CaAlGe (space group P63/mmc) by DFT-r2SCAN -> colour CIELAB (L*) 75, colour CIELAB (a*) 2, colour CIELAB (b*) -1, colour CIELAB (C*) 2
orthorhombic Mo2CoNi intermetallic (space group Pmmm) by DFT-r2SCAN -> colour CIELAB (L*) 83, colour CIELAB (a*) 1, colour CIELAB (b*) 0.00, colour CIELAB (C*) 1
tetragonal Sr2NiIr3Sn4 intermetallic (space group P-4m2) by DFT-r2SCAN -> colour CIELAB (L*) 79, colour CIELAB (a*) -2, colour CIELAB (b*) 7, colour CIELAB (C*) 7
ZrCu4In (space group F-43m) by DFT-r2SCAN -> colour CIELAB (L*) 86, colour CIELAB (a*) -1, colour CIELAB (b*) 10, colour CIELAB (C*) 10
hexagonal RhPtSn intermetallic (space group P63/mmc) by DFT-r2SCAN -> colour CIELAB (L*) 74, colour CIELAB (a*) 0.00, colour CIELAB (b*) 4, colour CIELAB (C*) 4
rhombohedral SrCaIrZn intermetallic (space group R3m) by r²SCAN+rVV10 -> colour CIELAB (L*) 74, colour CIELAB (a*) 4, colour CIELAB (b*) -7, colour CIELAB (C*) 8
orthorhombic TbPd2Si (terbium palladium silicide) (space group Pnma) by DFT-r2SCAN -> colour CIELAB (L*) 78, colour CIELAB (a*) -1, colour CIELAB (b*) 7, colour CIELAB (C*) 7
FeIrAl2 (space group P4/mmm) by DFT-r2SCAN -> colour CIELAB (L*) 74, colour CIELAB (a*) 3, colour CIELAB (b*) 6, colour CIELAB (C*) 7
tetragonal Y3Pt12Zn intermetallic (space group P4/mmm) by DFT-r2SCAN -> colour CIELAB (L*) 80, colour CIELAB (a*) -4, colour CIELAB (b*) -8, colour CIELAB (C*) 9
Rb5CeO4 (space group Cmmm) by r²SCAN+rVV10 -> colour CIELAB (L*) 28, colour CIELAB (a*) -1, colour CIELAB (b*) -14, colour CIELAB (C*) 14
tetragonal SrPd2P2 (strontium palladium phosphide) (space group I4/mmm) by DFT-r2SCAN -> colour CIELAB (L*) 70, colour CIELAB (a*) 3, colour CIELAB (b*) 2, colour CIELAB (C*) 4
orthorhombic Ni2PtAu intermetallic (space group Pmmm) by DFT-r2SCAN -> colour CIELAB (L*) 84, colour CIELAB (a*) 2, colour CIELAB (b*) 5, colour CIELAB (C*) 6